1. NH3 adsorbed on Al/Sc-terminated Al3Sc(111): rev-vdW-DF2 (remark: this method missed its lab check on binding energies) harmonic ΔG_ads at 200 °C, 10 Pa 0.07 eV, harmonic ΔG_ads at 300 °C, 10 Pa 0.28 eV, harmonic ΔG_ads at 400 °C, 10 Pa 0.49 eV
2. gas-phase reaction Ga(OMe)3 → GaH(OMe)2 + HCHO: r2SCAN-D4//PBE0-D3(BJ) (remark: not checked against measurements) molar enthalpy of reaction, Δ_rH_m, at 298 K 124.8 kJ/mol
3. antipolar Pbca phase of HfO2 with Sm substituted on 6.25% of the cation sites and 1.56% of the O sites vacant for charge compensation, fully relaxed, single Hf30Sm2O63 SQS: r2SCAN+rVV10 effective coordination number of samarium 6.9, mean bond length of samarium atoms 2.337 angstrom, effective coordination number of hafnium 6.7, mean bond length of hafnium atoms 2.128 angstrom, effective coordination number of oxygen 3.4, mean bond length of oxygen atoms 2.133 angstrom
4. gas-phase reaction WF6 + Si(OH)2(OSiH3)2 → W(OSi(OH)(OSiH3)2)F5 + HF, second reactant: a molecular model of a geminal silanol; surface modeled: silica: transition-state theory with Eckart tunneling on PW6B95-D3(BJ)//ωB97X-D3(BJ) (remark: not checked against measurements) log10(k_∞/cm³ molecule⁻¹ s⁻¹) at 100 °C -23.2, log10(k_∞/cm³ molecule⁻¹ s⁻¹) at 200 °C -21.7, log10(k_∞/cm³ molecule⁻¹ s⁻¹) at 300 °C -20.7, log10(k_∞/cm³ molecule⁻¹ s⁻¹) at 400 °C -20.0
5. Rh(111) with an adatom, reaction Rh(acac)* → Rh(acac)(g) at the added Rh atom (originally bonded to 3 Rh), 1.55 nm² cell: rev-vdW-DF2//r2SCAN+rVV10 (remark: not checked against measurements; another spin state is close in energy; its electronic state is in doubt; r2SCAN+rVV10's magnetism here may be an artefact) etch product desorption energy 3.85 eV
6. Ti in P6_3/mmc, No. 194, interstitial C atom, energetically preferred site, C with 6 neighboring Ti: DFT (r2SCAN) net Bader charge of carbon -2.19 e, C Bader volume 13.1 Å³
7. the aqueous equilibrium [Ti(C2H3O2)(OH)3(H2O)] + C2H4O2 ⇌ [TiO(C2H3O2)2(H2O)2] + H2O, ligand, in any protonation state: acetate: LC-ωPBE-D3(BJ)/SMD//B3LYP-D4 with no outer waters (remark: not checked against measurements, and ωB97M-V/SMD's mean absolute error on binding constants is 8.1 log units) base-10 logarithm of the equilibrium constant at 25 °C 2.2
8. the reaction OBO* → BO* + O* on Mo(110): harmonic transition-state theory on optB88-vdW//rev-vdW-DF2 (remark: the same calculation in rev-vdW-DF2 missed its lab check on barriers) log10 of the forward rate coefficient in s⁻¹ at 200 °C 6.9, log10 of the forward rate coefficient in s⁻¹ at 300 °C 7.9, log10 of the forward rate coefficient in s⁻¹ at 400 °C 8.7, log10(k_rev/s⁻¹) at 300 °C, per site at unit coverages 3.0
9. Mo3Te4 in R-3, r2SCAN structure: r2SCAN + SOC + Boltzmann transport with a constant relaxation time (remark: the same calculation in r2SCAN missed its lab check on Hall coefficients for a constant mean free path; its Fermi surface is small, so slight doping could change this greatly; the mean Hall coefficient's sign depends on the scattering that is assumed) ordinary Hall coefficient for B ∥ a and ω_cτ ≪ 1 at 295 K (R_H < 0 for electrons) -71.3 ×10⁻¹⁰ m³/C, low-field ordinary R_H (295 K, H ∥ c) 39.9 ×10⁻¹⁰ m³/C, orientationally averaged weak-field ordinary Hall coefficient at 295 K -34.2 ×10⁻¹⁰ m³/C
10. PdSi in Pnma, No. 62, 0.2 at.% Si-rich: RPBE + transition-state theory with r2SCAN vibrations (remark: the same calculation in r2SCAN missed its lab check on diffusion in compounds; a lower path may exist) diffusion activation energy Q of Pd in the c direction at 300 °C (net atomic transport, not tracer) 2.06 eV, lg D of Pd parallel to c at 100 °C, mass-transport diffusivity rather than tracer diffusivity, D in cm² s⁻¹ -29.9, lg D of Pd parallel to c at 300 °C, mass-transport diffusivity rather than tracer diffusivity, D in cm² s⁻¹ -20.7, lg D of Pd parallel to c at 400 °C, mass-transport diffusivity rather than tracer diffusivity, D in cm² s⁻¹ -17.9
11. a-HfO2 (6.7 OH/nm²), reaction [C6H5S]* + Hf(NMe2)4 → NMe2* + [C6H5S]Hf(NMe2)3 (Hf(NMe2)4 = tetrakis(dimethylamido)hafnium) at a full inhibitor layer of benzenethiol (bound by PhSH + OH* → C6H5S* + H2O; 4.2 per nm²), less one molecule per cell,, 1.19 nm² supercell: r2SCAN+rVV10 (remark: not checked against measurements; one patch of a glass that a learned potential made; the separated products may be too high) energy of the separated products relative to the separated reactants -0.08 eV
12. inward migration of O at the CoSi2(111) surface with Si termination, 4.0 at./nm² of adsorbed O (2 per simulation cell), weakest-bound atom migrating from the shallower (≤ 2.58 Å) to the deeper (2.58–5.16 Å) subsurface region, most stable site in each, others as surface spectators: rev-vdW-DF2 (remark: not checked against measurements; the thin clean slab is slightly more stable with its upper planes slid) pre-exponential factor k_0 of the rate coefficient at 300 °C 6e+12 s⁻¹